Computed values

otherwise H-passivated Si(110) surface, reaction SiCl4(g) → SiCl3* + Cl* (dissociative adsorption) at two top atoms that face each other across a trough (bare Si and bare Si), 1.25 nm² cell; transition-state theory on HSE06-D3(BJ)//r2SCAN+rVV10 (remark: r2SCAN+rVV10 missed its lab check on barriers); log10 of the rate constant of crossing the barrier in s⁻¹ (from the adsorbed state, 800 °C): 9.6; log10 of the rate constant of crossing the barrier in s⁻¹ (from the adsorbed state, 1000 °C): 10.1
a-SiO₂ surface, OH coverage 4.1 nm⁻², reaction O-H* + O-Ni(iPr-amd)* → (O)2Ni* + HiPr-amd (later ligand exchange; following O-H* + Ni(iPr-amd)2 → O-Ni(iPr-amd)* + HiPr-amd; the grafted Ni is bonded to one O of the surface; iPr-amd = N,N'-diisopropylacetamidinato), 1.45 nm² cell; transition-state theory on rev-vdW-DF2//r2SCAN+rVV10 (remark: r2SCAN+rVV10 missed its lab check on barriers; may be largely strain; one patch of a glass that a learned potential made; the products lie above the transition state); log10 of the rate constant of crossing the barrier in s⁻¹ (100 °C): 6.8; log10 of the rate constant of crossing the barrier in s⁻¹ (200 °C): 8.1; log10 of the rate constant of crossing the barrier in s⁻¹ (300 °C): 8.9; log10 of the rate constant of crossing the barrier in s⁻¹ (400 °C): 9.4
β-phase Si₃N₄(0001) at coverages of 6.0 NH₂ nm⁻² and 6.0 NH nm⁻², reaction N-ZrCl2(NH2)* + NH3 → N-ZrCl(NH2)2* + HCl (co-reactant's ligand exchange; following N-H* + ZrCl4 → N-ZrCl3* + HCl and then N-ZrCl3* + NH3 → N-ZrCl2(NH2)* + HCl; the grafted Zr is bonded to one N and three NH2 of the surface), 1.50 nm² cell; transition-state theory on rev-vdW-DF2//r2SCAN+rVV10 (remark: r2SCAN+rVV10 missed its lab check on barriers; the products lie above the transition state); log10 of the rate constant of crossing the barrier in s⁻¹ (from the adsorbed state, 300 °C): 3.0; log10 of the rate constant of crossing the barrier in s⁻¹ (from the adsorbed state, 400 °C): 4.2
Si0.5Ge0.5(100)-(2×1), with one H on each dimer atom, etch step (*Si)Ge(OH)3 + H2O(g) + H2O(g) → *SiH + Ge(OH)4(g) + H2O(g) (H2O breaking the last Ge-Si back bond, with a second H2O as the proton's relay; once the site has reacted with 2 H2O), at the Ge that starts bonded to O at 1.78, O at 1.79, O at 1.80 and Si at 2.39 Å, whose 2.39 Å bond breaks, 1.22 nm² cell; transition-state theory on rev-vdW-DF2//r2SCAN+rVV10 (remark: r2SCAN+rVV10 missed its lab check on barriers; a lower path may exist; one random arrangement of the alloy; this method's largest rise lies between other states); log10 of the rate constant of crossing the barrier in s⁻¹ (from the adsorbed state, 25 °C): -19.5; log10 of the rate constant of crossing the barrier in s⁻¹ (from the adsorbed state, 250 °C): -6.0; log10 of the rate constant of crossing the barrier in s⁻¹ (from the adsorbed state, 600 °C): 1.2